Within HSE, MgCdSnS3 (space group P3m1) (-0.5% biaxial strain in the (11-20) plane) is found to have a lowest optical phonon at the zone centre (negative if imaginary) of 55.67 cm⁻¹.
AgAlSe2 (silver aluminum selenide) (space group P3m1) (+1.5% uniaxial strain along [1-100]) was studied in GGA-PBEsol, where its energy relative to the unstrained cell equals 1.095 meV/atom and its uniaxial stress, positive in tension equals 1.127 GPa.
ordered Si0.5Ge0.5 (space group Fmmm) (at 3 GPa) was studied in LDA, where its lowest optical phonon at the zone centre (negative if imaginary) equals 94.04 cm⁻¹.
Within HSE, Mg2RuInGa2 (space group C2/m) is found to have a calculated band gap of 0.00 eV.
Within TASK, AuMnS2 (space group R-3m) (on the lattice of AuCoS2) is found to have a calculated band gap of 0.00 eV.
CaHfF6 (space group Fm-3m) was studied in SevenNet-l3i5 (machine-learned potential), where its formation energy equals -3.96 eV per atom.
Within SevenNet-l3i5 (machine-learned potential), NbNiSi (space group Imma) (remark: without LO-TO splitting) is found to have a highest zone-center phonon frequency of 483 cm⁻¹.
Within HISS, MgAl3 (space group I4/mmm) (on the lattice of VAl3) is found to have a lowest optical phonon at the zone centre (negative if imaginary) of 240.1 cm⁻¹.